First-principles data

When lanthanum ferrite [#221] is calculated with DFT (r2SCAN), the density of states within about 0.4 eV of the Fermi level is 0.311 states/eV per atom, the spin polarisation near the Fermi level is -40.28 % and the largest spin moment on one atom is 3.343 μB. Experiment gives LaFeO3 (Pnma) an ordered moment of 4.6 μB (for Fe). When the Ru_Fe defect (next to 8 Fe and 4 Pt) in Fe₆PtPd [#123] (8.33% Ru) is calculated with DFT-PBE, the density of states within about 0.4 eV of the Fermi level is 1.069 states/eV per atom, the spin polarisation near the Fermi level is -38.07 %, the net spin moment of the cell is 30.41 μB and the largest spin moment on one atom is 2.782 μB. When NaAu2 [Fd-3m] is calculated with rSCAN (remark: doubtful: the k-mesh, or the interpolation on it, may be too coarse), the density of states within about 0.4 eV of the Fermi level is 0.253 states/eV per atom. We ran rev-vdW-DF2 on As substituting for Ge (site 1 of 3) in BaGe5 [Imma] (5% As) and found that its density of states within about 0.4 eV of the Fermi level is 0.311 states/eV per atom. When Hf5ZrTiN7 [R3m] is calculated with DFT (LDA), the density of states within about 0.4 eV of the Fermi level is 0.323 states/eV per atom. We ran DFT-PBE on PdNi [#166] and found that its density of states within about 0.4 eV of the Fermi level is 1.504 states/eV per atom, its spin polarisation near the Fermi level is -62.88 % and its largest spin moment on one atom is 0.843 μB. When the Sc_Hf defect (site 2 of 3) in Hf₂VC₃ [#10] (25% Sc) is calculated with DFT (r2SCAN), the density of states within about 0.4 eV of the Fermi level is 0.265 states/eV per atom. When the Zn_Pt defect in half-Heusler MnPtSb (25% Zn) is calculated with DFT-PBEsol, the density of states within about 0.4 eV of the Fermi level is 0.336 states/eV per atom, the spin polarisation near the Fermi level is 10.46 %, the net spin moment of the cell is 17.83 μB and the largest spin moment on one atom is 3.986 μB. When the Ga_Fe defect (site 2 of 2) in Fe₃Ni₄ [#166] (16.7% Ga) is calculated with DFT (r2SCAN), the density of states within about 0.4 eV of the Fermi level is 0.826 states/eV per atom, the spin polarisation near the Fermi level is -63.06 %, the net spin moment of the cell is 19.03 μB and the largest spin moment on one atom is 2.882 μB. When the Se_P defect in Cs₂TiPCl [#187] (1 in 7) is calculated with DFT-PBEsol, the density of states within about 0.4 eV of the Fermi level is 0.577 states/eV per atom, the spin polarisation near the Fermi level is 67.53 %, the net spin moment of the cell is 14.21 μB and the largest spin moment on one atom is 1.206 μB. When NaTl-type lithium aluminide is calculated with DFT (LDA), the density of states within about 0.4 eV of the Fermi level is 0.183 states/eV per atom. When a neutral Pd-on-Pb antisite in Pb2Pd3As [R-3m] (24-atom cell) is calculated with r²SCAN+rVV10, the density of states within about 0.4 eV of the Fermi level is 0.379 states/eV per atom. We ran DFT (r2SCAN) on the Si_C defect in Ti₂CGe MAX phase [#194] (25% Si) and found that its density of states within about 0.4 eV of the Fermi level is 0.509 states/eV per atom. When a neutral W interstitial in W [Im-3m] (32-atom cell) is calculated with DFT-PBE, the density of states within about 0.4 eV of the Fermi level is 0.547 states/eV per atom. When the neutral C_Si defect (next to 1 C) in Si₂CGe [#160] (28-atom cell) is calculated with DFT (LDA), the density of states within about 0.4 eV of the Fermi level is 0.069 states/eV per atom. We ran DFT (r2SCAN) on TaVNbWO₈ [#44] and found that its density of states within about 0.4 eV of the Fermi level is 0.311 states/eV per atom. We ran TPSS on TiSn3S4Te2Se2 [C2/m] and found that its density of states within about 0.4 eV of the Fermi level is 0.317 states/eV per atom. When PtPdGeSi [#6] is calculated with DFT (r2SCAN), the density of states within about 0.4 eV of the Fermi level is 0.269 states/eV per atom. We ran vdW-DF-cx on HfW₂GeO₈ [#71] and found that its density of states within about 0.4 eV of the Fermi level is 0.308 states/eV per atom. We ran DFT (LDA) on the Zr_Ti defect (site 2 of 2) in Ti₅CoIn₂N₂ [#139] (20% Zr) (remark: not the ground state) and found that its density of states within about 0.4 eV of the Fermi level is 0.972 states/eV per atom, its net spin moment of the cell is 0.001 μB and its largest spin moment on one atom is 0.000 μB. We ran rev-vdW-DF2 on the Br_S defect (site 3 of 4) in TaMo₃S₈ [#187] (1 in 24) and found that its density of states within about 0.4 eV of the Fermi level is 0.324 states/eV per atom. We ran r²SCAN+rVV10 on ZrMo₃Se₃Te₅ [#6] and found that its density of states within about 0.4 eV of the Fermi level is 0.426 states/eV per atom. When PtSeTe [#156] is calculated with DFT-PBE, the density of states within about 0.4 eV of the Fermi level is 0.334 states/eV per atom. When NaCuAs [P63/mmc] is calculated with PBE+D3(BJ) (remark: doubtful), the density of states within about 0.4 eV of the Fermi level is 0.577 states/eV per atom.